With r²SCAN, we obtain for a Zn atom (neighbours O at 1.84, 1.93 and 1.95 Å; nearest metal In at 3.05 Å; 2.24 Å from the defect) at an O vacancy (charge +2; the missing O was bonded to 2 In, 1 Ga and 1 Zn; nearest metals Zn at 2.2 Å, In at 2.5 Å, In at 2.6 Å, Ga at 3.0 Å and Ga at 3.3 Å) in amorphous InGaZnO4 of low density (5.53 g/cm³) (remark: not checked against measurements; a learned potential made the glass; includes a lasting rearrangement of the glass; without the cell's charged background, about 0.2 eV higher per unit of positive charge; with the core hole its sign may differ) a ΔEB(Zn 1s, initial state) with respect to the pristine-film Zn average of 1.04 eV and an initial-state contribution to the Zn 1s binding energy shift, referenced to the same atom with no defect present of 1.01 eV.